First-principles data

| crystal | space group | system | method | remark | result |
|---|---|---|---|---|---|
| La2RuIr3 | P63/mmc | (10-10) surface, 14.1 Å film | HSE06 | - | density of states within about 0.2 eV of the Fermi level 0.555 states/eV per atom |
| intermetallic YHf₄Ru₅ | P4/mmm | (110) surface, t_film = 9.1 Å | vdW-DF2 | - | density of states within about 0.2 eV of the Fermi level 0.795 states/eV per atom |
| Ru₂SrGeAs | I4mm | (100) surface, t_film = 6.3 Å | r2SCAN+rVV10 | - | density of states within about 0.2 eV of the Fermi level 0.801 states/eV per atom |
| NiSi (nickel silicide) | Pmmn | (110) surface, t_film = 8.8 Å | WC | - | density of states within about 0.2 eV of the Fermi level 0.245 states/eV per atom |
| BaCu₄As₂ (barium copper arsenide) | R-3m | - | r2SCAN | - | density of states within about 0.2 eV of the Fermi level 0.228 states/eV per atom |
| intermetallic Ir₄Co | I4/m | - | HSE12s | - | density of states within about 0.2 eV of the Fermi level 0.459 states/eV per atom; spin polarisation near the Fermi level -7.36 %; largest spin moment on one atom 2.509 μB |
| Sc₆Sn₂Si (scandium tin silicide) | P-62m | - | r2SCAN+SOC | - | density of states within about 0.2 eV of the Fermi level 1.155 states/eV per atom |
| W5Mo | P4/mmm | (110) surface, 6.7 Å film | r2SCAN+SOC | doubtful | density of states within about 0.2 eV of the Fermi level 0.853 states/eV per atom |
| Fe | R-3m | (0001) surface, t_film = 13.5 Å | BEEF-vdW | - | density of states within about 0.2 eV of the Fermi level 1.568 states/eV per atom |
| InNb₄C₂P | P-6m2 | (11-20) surface, t_film = 4.8 Å | PBEsol | - | density of states within about 0.2 eV of the Fermi level 0.673 states/eV per atom |
| RhCaAsF | P4/nmm | (101) surface, t_film = 10.8 Å | HISS | - | density of states within about 0.2 eV of the Fermi level 0.106 states/eV per atom |
| intermetallic Ru₅AuGa₆ | Immm | (001) surface, t_film = 12.7 Å | PBEsol | - | density of states within about 0.2 eV of the Fermi level 0.763 states/eV per atom |
| intermetallic IrCo₃Ni | R3m | (11-20) surface, t_film = 5.1 Å | r2SCAN | - | density of states within about 0.2 eV of the Fermi level 0.819 states/eV per atom; spin polarisation near the Fermi level -58.72 %; largest spin moment on one atom 2.114 μB |
| TaPd6Cu5 | Cmmm | (010) surface, 5.9 Å film | r2SCAN | - | density of states within about 0.2 eV of the Fermi level 0.317 states/eV per atom |
| intermetallic TiPt₄ | - | (001) surface slab, around 14 Å in thickness, indices relative to the ordered structure's axes | LDA | - | density of states within about 0.2 eV of the Fermi level 0.892 states/eV per atom |
| ScZrCu4Ga2 | P-6m2 | (11-20) surface, 4.2 Å film | r2SCAN | - | density of states within about 0.2 eV of the Fermi level 0.608 states/eV per atom |
| Sc4FeBi | C2/c | (001) surface, 7.7 Å film | r2SCAN | - | density of states within about 0.2 eV of the Fermi level 0.954 states/eV per atom |
| intermetallic Cr₂Fe₅ | I4/mmm | (101) surface, t_film = 8.4 Å | r2SCAN | doubtful | density of states within about 0.2 eV of the Fermi level 0.737 states/eV per atom; spin polarisation near the Fermi level -25.03 %; largest spin moment on one atom 3.474 μB |
| PdAsS | P2₁3 | (001) surface, t_film = 5.9 Å | WC | - | density of states within about 0.2 eV of the Fermi level 0.498 states/eV per atom |
| SnAs (tin arsenide) | P6₃/mmc | - | r2SCAN | - | density of states within about 0.2 eV of the Fermi level 0.233 states/eV per atom; mean Fermi velocity 10.90 10⁵ m/s |
| Nb8Rh | I4/mmm | (110) surface, 6.8 Å film | HSE06 | - | density of states within about 0.2 eV of the Fermi level 0.841 states/eV per atom |
| Pt2AgZn2 | - | (100) film, about 7 Å thick (on the ordered crystal's own axes) | r2SCAN | - | density of states within about 0.2 eV of the Fermi level 0.276 states/eV per atom |
| PdAgF₄ (palladium silver fluoride) | - | (100) surface slab, ~11 Å thick ({110} of the parent tetragonal lattice) | OFR2 | - | density of states within about 0.2 eV of the Fermi level 0.319 states/eV per atom |
| intermetallic Sn₂HgBi₂ | P-1 | (100) surface, t_film = 13.2 Å | LDA | - | density of states within about 0.2 eV of the Fermi level 0.476 states/eV per atom |
| intermetallic Ir₅Rh | Amm2 | (110) surface, t_film = 6.9 Å | r2SCAN | - | density of states within about 0.2 eV of the Fermi level 1.188 states/eV per atom |
| TiV2Mn | Immm | - | PBEsol | - | density of states within about 0.2 eV of the Fermi level 1.036 states/eV per atom; mean Fermi velocity 3.056 10⁵ m/s |
| Mg3Ga | P-6m2 | - | LDA | - | density of states within about 0.2 eV of the Fermi level 0.379 states/eV per atom |
| Au₃Ge₂ (gold germanide) | P-1 | (010) surface, t_film = 10.5 Å | PBEsol | - | density of states within about 0.2 eV of the Fermi level 0.437 states/eV per atom |
| PuOCl | P4/nmm | (100) surface, 9.8 Å film | r2SCAN | doubtful | density of states within about 0.2 eV of the Fermi level 0.938 states/eV per atom; spin polarisation near the Fermi level 100 % |
| ZrNi2Ga | - | (110) film, about 8 Å thick | HSE03 | - | density of states within about 0.2 eV of the Fermi level 0.421 states/eV per atom |
| intermetallic V₂Rh₃ | Immm | (001) surface, t_film = 6.9 Å | r2SCAN | - | density of states within about 0.2 eV of the Fermi level 1.271 states/eV per atom |
| Co₂Sb₃ (cobalt antimonide) | R-3c | (10-11) surface, t_film = 7.9 Å | LDA | - | density of states within about 0.2 eV of the Fermi level 0.938 states/eV per atom |